Calculated properties

AlCu2Ni [R3m, rhombohedral], (11-20) slab, 3.9 Å film; LDA; calculated band gap 0.00 eV